With RPBE, we obtain for the (10-11) surface of Ba2Pd6Si (R-3m) a ΔE_ads of undissociated CO2 at the RPBE level of -0.43 eV.